Simulation summary

| Compound | Space group | Method | Cell volume per atom [Å³/atom] |
|---|---|---|---|
| Co3Pt2Si10 | I4/mmm | WC | 14.0 |
| Zn3BiFeO6 | Cm | PBE+U | 13.3 |